Computed values

clean Ge(001)-2×1 whose outermost atomic layer is Si, reaction Si2H6(g) → Si2H5* + H* (dissociative adsorption) at the two atoms of one dimer (bare Si and bare Si), 2.56 nm² surface cell / HSE06-D3(BJ)//r2SCAN+rVV10 (remark: r2SCAN+rVV10 missed its lab check on barriers) / activation barrier (from the adsorbed state) 0.23 eV / transition-state energy (relative to the separated reactants) -0.57 eV / reverse barrier 2.07 eV / overall barrier (largest rise from any state to a later one) 0.23 eV
CH<sub>3</sub>O adsorbed on Hf/N-terminated HfN(100), surface cell area 1.03 nm² / optB88-vdW//rev-vdW-DF2 (remark: not checked against measurements; the surface itself rearranges; the program warned about an electronic state) / mean formation energy per adsorbate (11.7 per nm², against CH4(g), H2O(g) and H2(g)) -0.41 eV
gas-phase reaction Ru(cyclo[CHCHCHCHN])(EtCp) + Si(OH)4 → Ru(OSi(OH)3)(EtCp) + cyclo[CHCHCHCHNH], second reactant: a molecular model of a silanol, in a model with no Si-H; surface modeled: silica / ωB97M-V//ωB97X-D3(BJ) / Eckart tunneling factor at the highest transition state (100 °C) 1 / Eckart tunneling factor at the highest transition state (200 °C) 1 / Eckart tunneling factor at the highest transition state (300 °C) 1 / Eckart tunneling factor at the highest transition state (400 °C) 1
single Se atom adsorbed on free-standing puckered SnSe monolayer / r2SCAN+rVV10 (remark: one charge is never the lowest in HSE06 (negative U); such values missed their lab check) / transition level above valence band (0/-1) 0.94 eV / transition level below conduction band (0/-1) 0.44 eV / transition level relative to the vacuum level (0/-1) -3.71 eV / transition level above valence band (-1/-2) 0.95 eV / transition level below conduction band (-1/-2) 0.44 eV / transition level relative to the vacuum level (-1/-2) -3.70 eV